{"compound": "La2Cu2O5", "space_group": "Cm", "system": "Cl substituting for O (5-fold site), 1 in 20", "method": "PBEsol", "N(E) within ~0.4 eV of EF [states/eV per atom]": 0.361, "spin polarisation of the electronic states near the Fermi level [%]": -19.95, "M_tot per cell [μ_B]": 2.381, "largest local magnetic moment (spin contribution) [μ_B]": 0.302}
{"compound": "Cu4MnSe4", "space_group": "I-42m", "system": "(001) surface, 16.7 Å film", "method": "HSE06", "calculated bandgap [eV]": 0.00}
{"compound": "Ti2VO5", "space_group": "C2/c", "system": "Hf substituting for Ti, 1 in 8", "method": "r2SCAN", "ΔE_sub [eV]": -0.78}
{"compound": "Cd2ZnSe3", "space_group": "P31m", "system": "(10-10) surface, 18.8 Å film", "method": "WC", "ionisation energy [eV]": 5.64}
{"compound": "ScPd5Al4", "space_group": "P4/mmm", "system": "W substituting for Sc, 1 in 4", "method": "PBEsol", "N(E) within ~0.4 eV of EF [states/eV per atom]": 0.481}
{"compound": "Ca3InN3", "space_group": "P63/m, no. 176", "system": "neutral point defect V_In, 28-atom host supercell", "method": "PBEsol+D3(BJ)", "M_tot per cell [μ_B]": 3, "largest local magnetic moment (spin contribution) [μ_B]": 0.696}
{"compound": "TiVO4", "space_group": "Pmma, no. 51", "method": "r2SCAN", "calculated bandgap [eV]": 0.00}
{"compound": "Sc2SnAs", "space_group": "R-3m, no. 166", "system": "neutral point defect Sc_Sn, 28-atom cell, chemical potentials of the pure elements", "method": "BEEF-vdW", "energy of formation [eV]": 1.91}